Computed values

Within r2SCAN, the recoil ejection of C from the surface of (100) face of TiC with no adsorbed species (kick along the outward normal to the C atom, which has 5 C-Ti bonds to the surface and is outermost, 0.75 nm² cell at 0 K) (remark: not checked against measurements) is found to have an energy cost of removing a neutral carbon atom with all atomic positions fixed of 9.01 eV.